{"compound": "HfSeTe", "system": "sheet", "method": "HSE", "ionization potential [eV]": 5.01}
{"compound": "GaSe", "system": "sheet, on the lattice of GaTe", "method": "HSE", "ionization potential [eV]": 6.03}
{"compound": "WS2", "system": "sheet, on the lattice of WSe2", "method": "r²SCAN", "ionization potential [eV]": 5.64}
{"compound": "GaS", "system": "sheet, +4.5% biaxial strain in its plane", "method": "GGA-PBE", "ionization potential [eV]": 6.04}
{"compound": "ordered WS1.5Se0.5", "system": "sheet", "method": "PBE+SOC", "remark": "doubtful", "ionization potential [eV]": 5.48}
{"compound": "GdYBr6", "system": "sheet", "method": "GGA-PBE", "ionization potential [eV]": 7.55}
{"compound": "As4Se4BrClI2", "system": "sheet, +0.75% uniaxial strain along a shortest lattice vector", "method": "GGA-PBEsol", "ionization potential [eV]": 5.37}
{"compound": "ordered GaSe0.5S0.5", "system": "sheet", "method": "GGA-PBEsol", "remark": "doubtful", "ionization potential [eV]": 6.15}